{"compound": "triclinic HfZrO4", "space_group": "P-1", "system": "Si on the O site, ordered alloy, 2i site coordinated by 1 Hf, 2 Zr and 1 O, mean distance 2.20 Å", "method": "r²SCAN", "Bader charge on Si for defect charge state q = +6 [e]": 3.28, "Bader charge on Si for defect charge state q = +4 [e]": 1.95, "Bader charge on Si for defect charge state q = +2 [e]": 0.80, "Bader charge on Si for defect charge state q = 0 [e]": -0.22, "Bader charge on Si for defect charge state q = -2 [e]": -1.25}
{"compound": "(Ga, Ta) co-doped anatase TiO2 (1 Ga_Ti + 1 Ta_Ti in 8 f.u.)", "system": "most stable of the configurations tested, unstressed", "method": "GGA-PBEsol", "remark": "the same calculation in r2SCAN+rVV10 missed its lab check; these methods wrongly put other TiO2 phases below rutile", "E_rel (rutile reference) [meV per formula unit]": -48.8}
{"compound": "gas-phase ion-pair formation e⁻ + TaCl4(dmp) → TaCl3(dmp)⁺ + Cl⁻ + e⁻", "system": "dmp: 3-dimethylaminopropyl", "method": "ωB97M-V//ωB97X-D3(BJ)", "remark": "not checked against measurements", "0 K thermochemical limit for the reaction [eV]": 6.31}
{"compound": "uncharged 180° domain wall in an NbOI2-type monolayer of NbOBr2", "system": "at +4% strain along the metal-oxygen chain axis with the other axis held, started within a pair of chains, two walls per 4 cells", "method": "r2SCAN+rVV10", "remark": "not checked against measurements; the wall may be at a saddle, and functionals differ widely", "domain wall energy (negative if stripe domains are favored) [meV/Å]": 2.82, "wall width (from the steepest gradient between rows) [Å]": 3.0, "peak polar displacement between the walls normalised to that of the uniformly polarised layer": 1}
{"compound": "bare W(110)", "system": "C atom (bonded to H and 2 C, and to W of the surface; one of 2 alike) of intact adsorbed PhSH, coverage 0.88 per nm²", "method": "r2SCAN ΔSCF on r2SCAN+rVV10 geometries", "remark": "its lab check passed, but had no case like this; at best metastable, as a reacted form is lower", "binding energy of the C 1s photoemission line (zero at the Fermi level, calibrated using one measured line) [eV]": 283.93}
{"compound": "aqueous conversion of [Fe(C2H6O7P2)(H2O)5]⁺ (octahedral, sextet, ligand bound by 1 phosphoryl O, protonated at alcohol O and phosphoryl O ×2) to [Fe(C2H6O7P2)(H2O)4]⁺ (octahedral, sextet, ligand bound by 2 phosphoryl O, protonated at alcohol O and phosphoryl O ×2)", "system": "balanced by liquid water; ligand, in any protonation state: 1-hydroxyethane-1,1-diphosphonate", "method": "ωB97M-V/SMD//B3LYP-D4 with 12 explicit outer waters and a learned potential's vibrations", "remark": "not checked against measurements; unsure by about 10 kJ/mol", "Gibbs energy change under standard-state conditions at 25 °C [kJ/mol]": 16.0}
{"compound": "baddeleyite-type (P21/c) HfO2 with 1.56% of O sites left empty and no charge compensation of the vacancies", "system": "fully relaxed Hf32O63 supercell", "method": "GGA-PBEsol", "remark": "not checked against measurements", "⟨ε^S⟩, static relative permittivity": 18.3, "orientationally averaged ε∞": 5.12, "ε_min^S (static, smallest principal value)": 14.9, "intermediate principal clamped static permittivity ε^S": 18.9, "highest principal static relative permittivity at constant strain": 21.1}
{"compound": "clean Mo(110)", "system": "reaction C4H7O* + H2 → butanal + H* at a full inhibitor layer of butanal (bound by butanal → C4H7O* + ½ H2; 5.9 per nm²), 10 Pa gas pressure, 1.54 nm² cell", "method": "transition-state theory on r2SCAN+rVV10", "remark": "this method missed its lab check on layers' densities and losses; a lower path may exist; the loss may only thin the layer; the reference surface relaxed to a lower form; the saddle may be that of another motion", "log10 of the net rate per site in s⁻¹ at 150 °C, for this reaction in the absence of competing ones": -6.8, "log10 of the net rate per site in s⁻¹ at 250 °C, for this reaction in the absence of competing ones": -4.7, "log10 of the net rate per site in s⁻¹ at 350 °C, for this reaction in the absence of competing ones": -3.4, "log10 of the net rate per site in s⁻¹ at 450 °C, for this reaction in the absence of competing ones": -2.3}
{"compound": "SrTiO3 in its perovskite form", "system": "(001) film clamped to the lattice of CaRuO3, space group I4cm, pseudocubic axes a ≤ b, single domain at 0 K and fixed strain", "method": "GGA-PBEsol", "remark": "the same calculation in r2SCAN+rVV10 missed its lab check; the cell is polar, so this may be a frozen ferroelectric's response; omits the quantum motion that keeps real SrTiO3 non-polar", "effective out-of-plane k value over ±1 MV/cm": 53.5, "induced polarization along the film normal at E = 1 MV/cm (stiffer bias polarity) [μC cm⁻²]": 3.96, "energy-storage density W at 1 MV/cm normal to the film in the stiffer sense [J/cm³]": 1.92}
{"compound": "Mg-doped polar orthorhombic HfO2 (Pca2₁) with Mg on 3.12% of cation sites and charge-compensating vacancies on 1.56% of O sites", "system": "(001) film, 0% epitaxial strain, one Hf31MgO63 SQS supercell", "method": "r2SCAN+rVV10", "average Z*_Born(Mg) [e]": 2.26, "average Z*_Born(Hf) [e]": 5.17, "average Z*_Born(O) [e]": -2.58}
{"compound": "bilayer-stepped 4H-SiC(000-1), otherwise H-saturated", "system": "reaction C2H2(g) → C2H2* (addition to dangling bonds; one C atom bonds to the bare site) at a bare Si atom at a step's edge, H* on an Si next to the site, 2.62 nm² cell", "method": "transition-state theory on r2SCAN+rVV10", "remark": "this method missed its lab check on barriers; a lower path may exist", "log₁₀ of the rate of crossing the barrier from the gas, per free site, in s⁻¹, at p = 1 Torr and T = 1100 °C": 4.4, "log₁₀ of the rate of crossing the barrier from the gas, per free site, in s⁻¹, at p = 1 Torr and T = 1350 °C": 4.4, "log₁₀ of the rate of crossing the barrier from the gas, per free site, in s⁻¹, at p = 1 Torr and T = 1600 °C": 4.4}
{"compound": "atomic F adsorbed on Ge(110), with one H on each top Ge atom", "system": "coverage 0.74 per nm²", "method": "r2SCAN+rVV10", "remark": "not checked against measurements; at best metastable, as a reacted form is lower in r2SCAN+rVV10; a bond of the surface opens", "ΔE_ads (negative means binding) [eV]": -2.83, "ΔE_ads relative to ½ F2(g) [eV]": -1.97}
{"compound": "tetragonal (P42/nmc) Hf0.5Zr0.5O2 co-doped with La on 12.5% and Si on 6.25% of the cation sites, with compensating vacancies on 3.12% of the O sites", "system": "no applied stress, one SQS realization with cell contents Hf13Zr13La4Si2O62", "method": "GGA-PBEsol", "remark": "not checked against measurements; the tetragonal cell is distorted, and is tetragonal only on average", "calculated E_gap (counting any defect levels) [eV]": 3.83}
{"compound": "Al", "space_group": "Fm-3m", "system": "randomly placed interstitial H atoms, 5.8 per 100 lattice sites", "method": "GGA-PBEsol", "typical nearest-neighbor distance d(H–H) [angstrom]": 4.53, "typical separation of H from its nearest Al neighbour [angstrom]": 1.86, "typical nearest-neighbor distance d(Al–Al) [angstrom]": 2.79}
{"compound": "single ruthenium adatom at a B step with a triangular microfacet on Ru(0001), with Mn in every third edge site", "method": "r2SCAN+rVV10", "remark": "the program warned about an electronic state; functionals disagree on its spin; the added element's arrangement is assumed", "step-foot site energy referenced to the terrace [eV]": -0.623}
{"compound": "polar orthorhombic (Pca21) Hf0.5Zr0.5O2", "system": "(001) film, +2% biaxial strain, Hf16Zr16O64 SQS cell, homogeneous polarization switching with polar and spacer layers interchanged", "method": "HSE06 on r2SCAN+rVV10 geometries", "calculated E_gap (at the transition state) [eV]": 5.83}
{"compound": "clean m-HfO2(-111) surface with an adsorbed Ta_2 cluster", "system": "most stable configuration found, no reaction with the surface", "method": "HSE06+D3(BJ)//r2SCAN+rVV10", "remark": "the same calculation in r2SCAN+rVV10 missed its lab check; rests on an intact structure that is metastable against reacting with the surface", "average adatom–adatom binding energy per atom of the cluster, isolated-adatom reference (positive = attractive) [eV]": 1.28, "adatom detachment energy (one atom, final state an isolated adatom) [eV]": 2.55, "energy released per atom on forming the adsorbed cluster from free gas-phase atoms (positive if exothermic) [eV]": 4.65}
{"compound": "isolated neutral Sc–Ta atom pair", "system": "lowest electronic state identified", "method": "scalar-relativistic r2SCAN", "HOMO eigenvalue at an interatomic distance of 1.3 Å [eV]": -3.65, "HOMO eigenvalue at an interatomic distance of 1.4 Å [eV]": -3.47, "HOMO eigenvalue at an interatomic distance of 1.5 Å [eV]": -3.10, "HOMO eigenvalue at an interatomic distance of 1.6 Å [eV]": -2.86, "HOMO eigenvalue at an interatomic distance of 1.8 Å [eV]": -3.26, "HOMO eigenvalue at an interatomic distance of 2 Å [eV]": -3.29}
{"compound": "Bi-doped polar orthorhombic Hf0.5Zr0.5O2 (Pca2₁) with Bi on 12.5% of cation sites and charge-compensating vacancies on 3.12% of O sites", "system": "0 GPa, Hf14Zr14Bi4O62 quasirandom supercell, single configuration, single domain, 1-axis on the long axis, 3-axis on the polarization vector as defined from cubic fluorite", "method": "r²SCAN", "remark": "not checked against measurements", "elastic modulus C44 [GPa]": 78, "elastic modulus C55 [GPa]": 46, "elastic modulus C66 [GPa]": 93}
{"compound": "amorphous SiBCN with 8% H (modelled as Si28B24N54C8H10)", "system": "one Ar atom", "method": "r2SCAN+rVV10", "remark": "not checked against measurements; the glass is a bond-switching model; in some cells counted from a lower form of the glass", "median diffusion activation energy ED (5 cells, maximum along the most favourable pathway through the glass, measured from the most stable site) [eV]": 1.81, "activation energy for diffusion with ZPE correction (peak of the most favourable route through the glass, measured from the lowest-energy site, median across 5 cells) [eV]": 1.82}
{"compound": "BN(a) → B(a) + N(a) dissociation step on the Al-terminated RuAl(100) facet", "method": "harmonic transition-state theory on r2SCAN+rVV10//rev-vdW-DF2", "remark": "the same calculation in rev-vdW-DF2 missed its lab check on barriers", "200 °C forward rate constant, log10(k/s⁻¹)": -13.1, "300 °C forward rate constant, log10(k/s⁻¹)": -8.6, "400 °C forward rate constant, log10(k/s⁻¹)": -5.5, "300 °C reverse rate constant per site at unit coverages, log10(k/s⁻¹)": 6.5}
{"compound": "amorphous Al2O3 with 7.2 OH per nm²", "system": "surface O atom (bonded to 3 Al; accepting an H bond from O; 2.9 Å below the adsorbate-free surface's top heavy atom) beside intact adsorbed AlCl3, coverage 0.90 per nm²", "method": "r2SCAN+rVV10", "remark": "one small patch, and a learned potential made the glass; the surface is metastable, as it has a lower form; a bond of the surface opens", "smallest bond length d(O–Al) [angstrom]": 1.78, "longest O–Al bond length [angstrom]": 1.92, "hydrogen-bond distance to the H of the donor O–H group [angstrom]": 1.70}
{"compound": "h-BN", "space_group": "P63/mmc", "system": "vacancy of N next to interstitial H, at the measured lattice, charge +1, spin 1/2, about Cs symmetry, nucleus: B with 3 N at 1.43 to 1.47 Å, 2.43 Å from the atom with the most spin, mean of 2 alike", "method": "HSE06", "remark": "this charge is never the stable one", "e²qQ/h for ¹¹B [MHz]": 3.63, "EFG asymmetry parameter η": 0.27, "N↑ − N↓ in the atom's Voronoi cell [electrons]": 0.011, "s-orbital spin population in the atom's PAW sphere [electrons]": 0.003, "Np↑ − Np↓ in the atom's PAW sphere [electrons]": 0.008}
{"compound": "O-deficient, N-doped monoclinic ZrO2 (P21/c), 3.12% of anion sites holding N and 1.56% of O sites empty for charge neutrality", "system": "fully relaxed Zr32O61N2 supercell", "method": "r2SCAN+rVV10", "remark": "not checked against measurements", "calculated E_gap (counting any defect levels) [eV]": 3.84}